First-principles data

We ran DFT (r2SCAN) on Ba2CoNpO6 in #225 and found that its V/N is 14.4 Å³/atom.